- Al0.75Sc0.25N (wurtzite), Ti content 12.5% of cation sites, compensating cation vacancies 4.17% of cation sites, fully relaxed Al28Sc12Ti6N48 supercell, one special quasi-random structure: r2SCAN+rVV10 static dielectric tensor component ε_11 = ε_22 at constant strain (3 ∥ c) 10.42, ε_∥(0) for E ∥ c at fixed strain 19.90